Calculated properties

MoSi2 (molybdenum disilicide) (I4/mmm), B diffusing interstitially by r2SCAN+rVV10 on rescaled r2SCAN geometries (remark: not checked against measurements) -> activation barrier for 3D migration neglecting zero-point vibrational energy 2.75 eV, ZPE-corrected 3D migration barrier (ZPE from r2SCAN) 2.70 eV
Ti5Si3 (pentatitanium trisilicide) (P6_3/mcm), Ar diffusing interstitially by RPBE on rescaled r2SCAN geometries (remark: not checked against measurements) -> activation barrier for 3D migration neglecting zero-point vibrational energy 5.45 eV, ZPE-corrected 3D migration barrier (ZPE from r2SCAN) 5.45 eV